Calculated properties

Compound; Symmetry; Case; Functional; Remark; Result
ordered Sc0.25Al0.75N; P3m1; 4 GPa; DFT-HSE06; -; calculated minimum direct band gap 4.359 eV
IrPtGe2; Pmn2_1; -; DFT-PBEsol; -; atomic volume 15.7 Å^3/atom
GeSb2SeTe3; -; sheet; DFT-r2SCAN; doubtful; electron affinity 4.65 eV
AlB5N6; P-62m; -1.5% uniaxial strain parallel to [1-100]; DFT (LDA); doubtful; electron effective mass m* 0.94 mₑ